At the LAK on r2SCAN geometries level, an O atom (bonded to 1 In and 2 Ga; to 2 In and 2 Ga without the defect; 1.95 Å from the defect) at an O vacancy (charge +2; the missing O was bonded to 1 In, 1 Ga and 1 Zn; nearest metals In at 2.1 Å, Ga at 2.3 Å, Zn at 2.4 Å, In at 3.0 Å and In at 3.4 Å) in amorphous InGaZnO4 (remark: such values missed their lab check; a learned potential made the glass) shows a C_Q(¹⁷O) of 4.76 MHz.